Computed values

* triclinic BaAs₂Te₂Se₆ [P1̄]: r2SCAN+rVV10 shifted to the HSE06 gap refractive index in the long-wavelength limit 3.41, optical dielectric constant 11.7, n(589 nm) 4.07, Δn (long-wavelength limit) 1.044, birefringence Δn at 589 nm 1.852, direct optical absorption onset E_onset at 1 μm⁻¹ 1.40 eV
* tetragonal Pt₅ZnGe [P4/mmm]: r2SCAN colour parameter L* 83, a* -2, CIELAB b* -3, CIELAB chroma 3
* monoclinic Rb₃KTl₂F₆ [C2/m]: r2SCAN calculated minimum vertical gap between the valence and conduction bands 4.27 eV, calculated band gap including spin-orbit coupling 4.08 eV
* monoclinic Na₂AcScTe₄ [P2/m]: r2SCAN+SOC r²SCAN energy gap with spin-orbit interaction 1.13 eV
* hexagonal Mg₁₄CrSb [P6̄m2]: r2SCAN Cr 3d PDOS at EF (states/eV/Cr atom) 0.42, Sb 5s PDOS at EF (states/eV/Sb atom) 0.018, Sb 5p PDOS at EF (states/eV/Sb atom) 0.37
* cubic CsMg₄Mn₆O₁₅ [Im3̄m]: r2SCAN+U main component Vzz of the EFG tensor at Cs 0.00 ×10²¹ V/m², main component Vzz of the EFG tensor at Mg 1.08 ×10²¹ V/m², EFG asymmetry (Mg) 0.00, unsigned quadrupole coupling constant (QCC) of Mg 5.18 MHz, highest zero-field quadrupole resonance frequency of the Mg nuclei 1.55 MHz, main component Vzz of the EFG tensor at Mn 2.14 ×10²¹ V/m²
* FeCoSi2 [P21]: r2SCAN d ln μ/d ln V of the magnetic moment μ 1.17, bulk modulus (K) 233 GPa
* tetragonal Mg₂TiZn₃ [P4/mmm]: r2SCAN avg. Bader vol. (Mg) 6.3 Å³, avg. Bader vol. (Ti) 12.5 Å³, avg. Bader vol. (Zn) 24.6 Å³
* AgNiF6 [P21/c]: r2SCAN+U calculated minimum vertical gap between the valence and conduction bands 0.53 eV
* C3H8MgN2O6 [P212121]: r2SCAN+rVV10 calculated minimum vertical gap between the valence and conduction bands 5.47 eV
* tetragonal La₁₂In₃Bi [P4/mmm]: r2SCAN Drude plasma frequency 2.90 eV, root-mean-square Fermi velocity 2.97 ×10⁵ m/s, bulk resistivity × electron mean free path 19.1 ×10⁻¹⁶ Ω m², ωp,min 2.66 eV, ħω_p (max) 3.01 eV, product of bulk resistivity and mean free path (ρ0λ) along the optimal axis 17.6 ×10⁻¹⁶ Ω m²
* orthorhombic Sc₅Mg₂Co₂ [Cmce]: r2SCAN Sc 3d PDOS at EF (states/eV/Sc atom) 0.80, Co 3d PDOS at EF (states/eV/Co atom) 0.52